Simulation summary

Within LDA, LiRbTe in F-43m is found to have a formation energy of -0.8 eV/atom.
Within HSE06, Ga2SiO5 in Cmcm is found to have a formation energy of -2.2 eV/atom.
RuNiGaMg in Pmmm was studied in optB86b-vdW, where its formation energy equals -0.3 eV/atom.
BaScGaTe4 in P-42m was studied in LDA (remark: doubtful: it includes the strain energy of another functional's geometry), where its formation energy equals -1.0 eV/atom.
Within optPBE-vdW, Cd2MnI6 in P-31m is found to have a formation energy of -0.8 eV/atom.
Within r2SCAN+D4, Zn7S4Se3 in R3m is found to have a formation energy of -0.9 eV/atom.
RbBrF in I4/mmm was studied in PET-MAD-S 1.6 (machine-learned potential), where its formation energy equals -2.1 eV/atom.
KCdP in P6_3/mmc was studied in r²SCAN, where its formation energy equals -0.5 eV/atom.
Within SCAN+rVV10, RuRh2Zn in Cmmm (remark: doubtful: it includes the strain energy of another functional's geometry) is found to have a formation energy of 0.0 eV/atom.
Within AM05, Ba6AlGaO10 in I-42m (remark: doubtful: it includes the strain energy of another functional's geometry) is found to have a formation energy of -2.4 eV/atom.
ScGe2SbSe5 in P3m1 was studied in optPBE-vdW, where its formation energy equals -0.6 eV/atom.
TaNiCu4 in F-43m was studied in HSE06, where its formation energy equals 0.1 eV/atom.
ZrNbAlC in P63mc was studied in HSE06, where its formation energy equals -0.7 eV/atom.
Within LDA, La4Ge2Br3Cl in Cm (remark: doubtful: it includes the strain energy of another functional's geometry) is found to have a formation energy of -1.7 eV/atom.
InSbTe3 in Cmc2_1 was studied in r2SCAN+D3(BJ), where its formation energy equals -0.3 eV/atom.
Ca2InCuP2 in P-6m2 was studied in r²SCAN, where its formation energy equals -0.6 eV/atom.
Within SCAN, Na3SbSe4 (sodium selenoantimonate) in I-42m (remark: doubtful: it includes the strain energy of another functional's geometry) is found to have a formation energy of -0.8 eV/atom.
Within PBEsol, MgFeNi2C in P4/mmm is found to have a formation energy of -0.1 eV/atom.
Within HSE06, In5As2Sb3 in R3m (remark: doubtful: it includes the strain energy of another functional's geometry) is found to have a formation energy of -0.3 eV/atom.
Within TPSS, NaZr2SbTe2 in R-3m (remark: doubtful: it includes the strain energy of another functional's geometry) is found to have a formation energy of -0.9 eV/atom.
Within MS2, AuAlTe2 in I-42d (remark: doubtful: it includes the strain energy of another functional's geometry) is found to have a formation energy of -0.3 eV/atom.
ZnAl2GeO6 in P-3m1 was studied in HSE06+D3(BJ) (remark: doubtful: it includes the strain energy of another functional's geometry), where its formation energy equals -2.3 eV/atom.
Within r2SCAN-L, Ta2SiGe in Cmmm is found to have a formation energy of -0.1 eV/atom.
Co2B in C2/m was studied in HSE06 (remark: doubtful), where its formation energy equals -0.2 eV/atom.
Within PET-OMAD-S (machine-learned potential), Nb6PtAu in Pm-3 is found to have a formation energy of -0.3 eV/atom.
Within HSE06, InGaSb2 in P3m1 (remark: doubtful: it includes the strain energy of another functional's geometry) is found to have a formation energy of -0.2 eV/atom.
Within HSE06, Ir2Si3 in P-3m1 is found to have a formation energy of -0.6 eV/atom.
Within PET-OMat-S+D3(BJ) (machine-learned potential), Ga2Al5Sb7 in R3m is found to have a formation energy of -0.1 eV/atom.
SnSiGe4N8 in Pm was studied in r2SCAN+D3(BJ)-ATM (remark: doubtful: it includes the strain energy of another functional's geometry), where its formation energy equals -0.3 eV/atom.
BiAlPAs in R3m was studied in HSE06, where its formation energy equals -0.1 eV/atom.
Within r2SCAN+SOC, CuInPbTe3Se in P1 (remark: doubtful: it includes the strain energy of another functional's geometry) is found to have a formation energy of -0.3 eV/atom.
CuIn4AlTe8 in P-42m was studied in PBEsol+D3(BJ) (remark: doubtful: it includes the strain energy of another functional's geometry), where its formation energy equals -0.2 eV/atom.